Calculated properties

TaNbRu2 [P4/mmm], W substituting for Ta, 1 in 8; r2SCAN; DOS near EF (about ±0.4 eV) 0.793 states/eV per atom
TlYMg [P6̄2m], Al substitutional on Mg (Al_Mg), doped with 16.7% aluminum; r2SCAN; DOS near EF (about ±0.4 eV) 0.346 states/eV per atom
9R Li [R-3m], neutral Li vacancy (site 1 of 2), 48-atom cell; LDA; DOS near EF (about ±0.4 eV) 0.474 states/eV per atom
C15 Mo₂Zr, W substitutional on Zr (W_Zr), 1 of 8 replaced; LDA; DOS near EF (about ±0.4 eV) 0.697 states/eV per atom
Au₅CuNi₆ [Pmm2]; PBEsol; DOS near EF (about ±0.4 eV) 1.030 states/eV per atom; highest spin moment of any atom 0.326 Bohr magnetons
Mg2AgAu [Fm-3m]; r2SCAN; DOS near EF (about ±0.4 eV) 0.261 states/eV per atom; alloy formation enthalpy from the Pm3̄m parent compounds MgAg and MgAu -22.22 meV per atom
Sc₄YN₅ [I4/mmm]; r2SCAN; DOS near EF (about ±0.4 eV) 0.016 states/eV per atom
Ni₃Pd₂Pt₃Si₄ [Pm], neutral Pt-on-Ni antisite defect (Pt_Ni) (4-fold site), 24-atom host supercell; r2SCAN; DOS near EF (about ±0.4 eV) 0.193 states/eV per atom
ordered In₀.₅Al₀.₅As [P3̄m1]; r2SCAN+D3(BJ); DOS near EF (about ±0.4 eV) 0.316 states/eV per atom
InGa2P2Sb [P3m1]; WC (remark: doubtful); DOS near EF (about ±0.4 eV) 0.147 states/eV per atom
ordered In₀.₅Al₀.₅BP₂ [R3m], neutral P monovacancy (V_P) (next to 1 Al and 3 B), 32-atom host supercell; LDA; DOS near EF (about ±0.4 eV) 0.135 states/eV per atom
Pt₂LaGeSi [P4/nmm]; PBE; DOS near EF (about ±0.4 eV) 0.516 states/eV per atom
TaMoSSe3 [P3m1], under +1% of biaxial strain in the (0001) plane; r2SCAN (remark: doubtful); DOS near EF (about ±0.4 eV) 0.358 states/eV per atom
NbWSe₂Te₂ [P3m1], neutral Nb monovacancy (V_Nb), 24-atom host supercell; optB88-vdW; DOS near EF (about ±0.4 eV) 0.296 states/eV per atom
Cu₆PtPd [Fm3̄m]; PBEsol; DOS near EF (about ±0.4 eV) 0.373 states/eV per atom
Ta2AgAl5 [P4/mmm], Pt substituting for Ag, 1 in 4; PBE; DOS near EF (about ±0.4 eV) 0.469 states/eV per atom
Al₃Ga₃N₅P [P3m1]; r2SCAN; DOS near EF (about ±0.4 eV) 0.040 states/eV per atom
CoFe₄ [R3̄m], Mn substitutional on Co (Mn_Co), doped with 25% manganese; revPBE; DOS near EF (about ±0.4 eV) 0.747 states/eV per atom; spin polarization near the Fermi level 11.52 %; net μ_spin per cell 45.31 Bohr magnetons; highest spin moment of any atom 2.569 Bohr magnetons
MoReS2Te2 [Imm2], Nb substituting for Mo, 1 in 4; r2SCAN+D3(BJ)-ATM; DOS near EF (about ±0.4 eV) 0.434 states/eV per atom
Ni4AuCuSn2 [R-3m], Fe substituting for Ni (next to 1 Au, 3 Cu, 6 Ni and 4 Sn), 6.25% Fe; PBEsol; DOS near EF (about ±0.4 eV) 0.589 states/eV per atom; spin polarization near the Fermi level -11.54 %; net μ_spin per cell 2.334 Bohr magnetons; highest spin moment of any atom 2.019 Bohr magnetons
TiWHf₂C₄ [C2/m], neutral Ti-on-Hf antisite defect (Ti_Hf), 32-atom host supercell; PBE; DOS near EF (about ±0.4 eV) 0.307 states/eV per atom
C15 CaPd2 [Fd-3m], neutral Ca vacancy, 24-atom cell; PBEsol; DOS near EF (about ±0.4 eV) 0.483 states/eV per atom
Hf2V2GeSi [P4mm]; optB86b-vdW; DOS near EF (about ±0.4 eV) 0.464 states/eV per atom
Ti₂CN [R3̄m]; r2SCAN; DOS near EF (about ±0.4 eV) 0.303 states/eV per atom
PtCu4 [Immm], neutral Pt-on-Cu antisite (next to 8 Cu and 4 Pt), 35-atom cell; r2SCAN; DOS near EF (about ±0.4 eV) 0.367 states/eV per atom
epsilon-Sn₂Au, Ga substitutional on Sn (Ga_Sn) (site 1 of 2), 1 of 16 replaced; r2SCAN (remark: doubtful: the average over energy may be far from the value at the Fermi level itself, and can even change the other way); DOS near EF (about ±0.4 eV) 0.325 states/eV per atom
MoTiS₄ [P6̄m2], neutral S monovacancy (V_S) (next to 3 Mo), 24-atom host supercell; optB88-vdW; DOS near EF (about ±0.4 eV) 0.320 states/eV per atom
Ag3Cu3Sn2 [Pmm2], In substituting for Sn (site 1 of 2), 12.5% In; PBE+D3(BJ); DOS near EF (about ±0.4 eV) 0.264 states/eV per atom
ordered Hf₀.₅Ti₀.₅N [P4/nmm]; revPBE+SOC; DOS near EF (about ±0.4 eV) 0.378 states/eV per atom
TaWTe₄ [P6̄m2], Bi substitutional on Ta (Bi_Ta), 1 of 4 replaced; rev-vdW-DF2; DOS near EF (about ±0.4 eV) 0.367 states/eV per atom
MoHfCN [P3m1], Sn substitutional on Mo (Sn_Mo), doped with 25% tin; PBEsol; DOS near EF (about ±0.4 eV) 0.407 states/eV per atom
Ru3Cu4Al3 [Pm]; MS2; DOS near EF (about ±0.4 eV) 0.561 states/eV per atom